DFT results

compound; case; theory; remark; result
Cl substituting for Si at the coincidence interface of C54 TiSi2(001) with two sheets of graphene; substituting for Si 0.9 Å from the interface plane, one solute atom per 0.59 nm², matched at 1:4 surface cells, rotated by 0.1°, graphene strained by -2.8% and -3.4%, with a the shortest axis and c the longest; r2SCAN+rVV10; "not checked against measurements; an idealized interface, with no sites tried inside the graphene; the solute relaxes over 1 Å off that site"; energy change on moving the solute from a substitutional site in bulk TiSi2 to the segregation site -2.17 eV
Si substituting for Ti at the coincidence interface of C54 TiSi2(001) with Si-terminated 3C-SiC(111); one antisite defect in every 0.59 nm², 3:7 surface cells coincident, 10.7° twist, SiC lattice strained by 1.6% and 1%, axes ordered from a (shortest) to c (longest); DFT-r2SCAN; "not checked against measurements; an idealized interface, with no sites tried inside the SiC; the antisite atom relaxes over 1 Å off that site"; solute binding energy at the most stable site relative to a substitutional site in bulk TiSi2, negative if bound -2.53 eV
Ti substituting for Si at the coincidence interface of C54 TiSi2(001) with bcc Ta(110); one antisite atom per 1.18 nm², matched at 6:15 surface cells, rotated by 10.7°, Ta strained by 1.6% and 0.2%, with a the shortest axis and c the longest; RPBE; "not checked against measurements; an idealized interface, with no sites tried inside the Ta"; solute binding energy at the most stable site relative to a substitutional site in bulk TiSi2, negative if bound -1.84 eV
substitution of Ti by P at the coherent interface formed by C54 TiSi2(001) and the O-terminated (0001) surface of α-quartz SiO2; one solute atom per 0.59 nm², matched at 1:1 surface cells, rotated by 0.1°, SiO2 strained by -2.9% and -3.4%, with a the shortest axis and c the longest; DFT-r2SCAN; "not checked against measurements; an idealized interface, with no sites tried inside the SiO2; the solute relaxes over 1 Å off that site"; solute binding energy at the most stable site relative to a substitutional site in bulk TiSi2, negative if bound -2.66 eV
substitutional P on Ti sites at the (011) twin boundary of C54-TiSi2; substituting on the most open Ti site, one solute atom per 1.13 nm², with a the shortest axis and c the longest; DFT-r2SCAN; not checked against measurements; energy change on moving the solute from a substitutional site in bulk TiSi2 to the segregation site -0.84 eV
B substituting for Si at the coincidence interface of C54 TiSi2(001) with Ti-terminated TiN(111); substituting on the most open Si site, one solute atom per 1.38 nm², matched at 7:19 surface cells, rotated by 4.2°, TiN strained by -3.1% and -3.6%, with a the shortest axis and c the longest; DFT-r2SCAN; "not checked against measurements; an idealized interface, with no sites tried inside the TiN; the host has moments that may be an artifact; the interface was relaxed in a higher electronic state; the solute relaxes over 1 Å off that site"; energy change on moving the solute from a substitutional site in bulk TiSi2 to the segregation site -0.36 eV
Cl substituting for Ti at the metastable form of the coincidence interface of C54 TiSi2(001) with N-terminated wurtzite AlN(000-1); substituting on the most open Ti site, one solute atom per 0.79 nm², matched at 4:9 surface cells, rotated by 0.1°, AlN strained by 2.5% and 1.9%, with a the shortest axis and c the longest; DFT-r2SCAN; "not checked against measurements; an idealized interface, with no sites tried inside the AlN; the clean interface may be only metastable; the solute relaxes over 1 Å off that site"; energy change on moving the solute from a substitutional site in bulk TiSi2 to the segregation site -3.33 eV
S substituting for Ti at the coincidence interface of C54 TiSi2(001) with Ta-terminated WC-type TaN(0001); one solute atom per 1.38 nm², matched at 7:19 surface cells, rotated by 4.2°, TaN strained by -1.2% and -1.8%, with a the shortest axis and c the longest; RPBE; "not checked against measurements; an idealized interface, with no sites tried inside the TaN; the solute relaxes over 1 Å off that site"; solute binding energy at the most stable site relative to a substitutional site in bulk TiSi2, negative if bound -2.78 eV